We ran r²SCAN on La2TiVO6 in P21/c and found that its ΔH<sub>f</sub> is -3.45 eV atom⁻¹. We ran r²SCAN on ErNiSi in Pnma and found that its ΔH<sub>f</sub> is -0.88 eV atom⁻¹. We ran r²SCAN on Zr9N10 in R3m and found that its ΔH<sub>f</sub> is -1.82 eV atom⁻¹. We ran r2SCANh on Lu15AgBi16O48 in P1 and found that its ΔH<sub>f</sub> is -2.40 eV atom⁻¹. When ordered HfSb<sub>0.5</sub>As<sub>0.5</sub> in P-6m2 is calculated with r²SCAN, the ΔH<sub>f</sub> is -0.82 eV atom⁻¹. When Fe1 Mg1 O2 in Amm2 is calculated with r2SCAN+U, the ΔH<sub>f</sub> is -2.18 eV atom⁻¹. We ran r2SCAN+rVV10 on ordered Mg<sub>0.2</sub>Hg<sub>0.8</sub>Se<sub>0.1</sub>S<sub>0.9</sub> in P1 and found that its ΔH<sub>f</sub> is -0.49 eV atom⁻¹. When AgHgVO4 in Pnma is calculated with r²SCAN, the ΔH<sub>f</sub> is -1.41 eV atom⁻¹.